the reaction CCCCC* → CCCC* + C* on Al/Co-terminated CoAl(110); r²SCAN+rVV10//rev-vdW-DF2 (remark: not checked against measurements; the slab's lower magnetic state isn't used); reaction energy (each species adsorbed separately): -0.61 eV
CCCHCHO* + O* -> CCCHCO* + OH* on Rh (100); rev-vdW-DF2 (remark: not checked against measurements); reaction energy (each species adsorbed separately): -0.03 eV
the reaction PF3* → PF2* + F* on Co/Si-terminated CoSi2(110); optB88-vdW//rev-vdW-DF2 (remark: not checked against measurements); reaction energy (each species adsorbed separately): 0.02 eV
amorphous SiO_x (x = 1.5) in a supercell of composition Si44O66, reaction Si-O + H2 → Si-H + H-O of one molecule with one Si-O bond, lowest found in a search over such bonds; PBE0-D3(BJ) on r²SCAN+rVV10 geometries (remark: the same calculation in r2SCAN+rVV10 missed its lab check on reaction energies; the glass is a bond-switching model); reaction energy (from the free gas and the empty glass, negative if favourable): 0.52 eV
SiF3N(CH3)2* scission to SiF2N(CH3)2* + F* on Si-terminated ZrSi2 (021) (axis convention c < a < b); RPBE//rev-vdW-DF2 (remark: not checked against measurements); reaction energy (each species adsorbed separately): -0.38 eV
reaction Hf(CH3)2Cp2* + H* → Hf(CH3)2(Cp)* + CpH* on Si-terminated HfSi(210) (axes b < c < a); RPBE//rev-vdW-DF2 (remark: this method puts whole depositions too far uphill); reaction energy (each species adsorbed separately): 0.29 eV
Cl-covered Ru(10-10) (6.5 Cl atoms per nm² on the terrace), etch step *RuO3 + *Cl → RuO3Cl(g) (the Ru is an adatom, and takes Cl from the terrace), 0.92 nm² cell; rev-vdW-DF2//r²SCAN+rVV10 (remark: not checked against measurements; its electronic state is in doubt; r2SCAN+rVV10's magnetism here may be an artefact); reaction energy (to the adsorbed products, before desorption): -0.52 eV; reaction energy (to the adsorbed product in its lowest form found): -0.77 eV
the reaction SiFN(CH3)2* → N(CH3)2* + SiF* on Si/Ti-terminated Ti5Si3(0001); optB88-vdW//rev-vdW-DF2 (remark: not checked against measurements; the program warned about an electronic state); reaction energy (each species adsorbed separately): 0.33 eV